DFT results

K2AgCoH6 (P-3m1), neutral K interstitial, 30-atom cell by DFT-HSE06 => computed widest DOS gap near the Fermi level E_F 3.133 eV, computed E_gap (HOMO-LUMO) 0.000 eV
CsRbCa2Bi2 intermetallic (P4mm) by RS-DDH => computed widest DOS gap near the Fermi level E_F 1.789 eV, computed E_gap (HOMO-LUMO) 1.789 eV